According to r2SCAN+rVV10, PtPb4 (P4/nbm) has a majority-minus-minority spin polarisation of the current of 0.0 %, an rms group velocity of electrons at the Fermi energy of 6.96 10⁵ m/s, an ω_p,min over all directions of 4.73 eV, a ρλ product of 15.8 10⁻¹⁶ Ω m², a ρ_0λ along the optimal transport axis of 14.6 10⁻¹⁶ Ω m² and a product of bulk resistivity and mean free path along the least favourable axis of 16.5 10⁻¹⁶ Ω m². At the a learned potential, at 300 K with vibrations, on a structure that the potential relaxed and DFT didn't level, Ca4ScRh6P6 (Im-3m) shows a V(300 K) from an ML potential including phonons of 16.52 Å³/atom. At the r2SCAN+rVV10 level, 1T-SnSe2 (P-3m1) shows a hole effective mass in the heaviest direction of 1.07 mₑ, a separation ΔE between the top valence band and the next lower band at the hole band edge of 0.46 eV, a minimum interband spacing to the next-higher band over near-edge electron states of 3.47 eV, a minimum splitting between the top two valence bands near the VBM of 0.00 eV and a mean in-plane effective mass of holes m_h* of 1.07 mₑ. According to r2SCAN+rVV10, Sr4BN3F2 (R-3m) has an atomic volume of 17.8 Å³/atom. According to r2SCAN, of the electrons alone, at long wavelengths, half-Heusler LiZnSb has a refractive index of 3.850 and an optical anisotropy Δn of 0.000. At the DFT-r2SCAN level, La2Cu (I4/mmm) shows a calculated E_gap of 0.00 eV. According to r2SCAN, from the Fermi surface, Th3Al2C4 (P2/m) has a ⟨ħω_p⟩ of 2.60 eV. According to DFT-r2SCAN, tetragonal PdBi2 has a solar absorptance of a flat surface of 36 %, a LSPR quality factor −ε′/ε″ (λ = 250 nm) of 0.32, a reflectivity at 250 nm of 49 %, a light transmittance τ_v of a layer of thickness 10 nm under daylight illumination of 16 % and a difference in %R between polarizations (λ = 250 nm) of 2 points. According to r2SCAN+rVV10, LiPbLaSe3 (Imm2) has a minimum optical vibrational frequency of -20 cm^-1 and a highest zone-centre phonon wavenumber with the longitudinal-optical (LO) correction of 238 cm^-1. At the DFT-PBEsol level, BaPtBi3 (I4mm) (wavelength: 633, thickness: 10) shows a lowest principal plasma energy of 2.70 eV, an intermediate-to-maximum principal plasma frequency ratio of 1, a reflectivity at 633 nm of 58 %, a LSPR quality factor −ε′/ε″ (λ = 633 nm) of 0.25, a L* colour parameter of 78 and a color coordinate a* of 4. According to DFT-HSE06, LuOI (P4/nmm) has a calculated direct gap E_g^dir of 4.64 eV. At the r2SCAN+rVV10 level, GeS (Cmcm) (remark: without LO-TO splitting) shows a top zone-centre optical mode of 299 cm^-1. According to DFT-r2SCAN, TlCuTe (Pnma) has a clamped-ion dielectric permittivity ε(∞) of 20.45. According to DFT-r2SCAN, Li2N (Fm-3m) has an atomic volume of 9.3 Å³/atom. At the r2SCAN+rVV10 level, Li3Br3(ClO2)2 (C2) shows a lowest zone-center optical phonon frequency of 40 cm^-1 and a highest zone-centre phonon wavenumber with the longitudinal-optical (LO) correction of 855 cm^-1. According to DFT-r2SCAN, BiHfSbO6 (P312) has an ε_∞ (r2SCAN) of 4.75.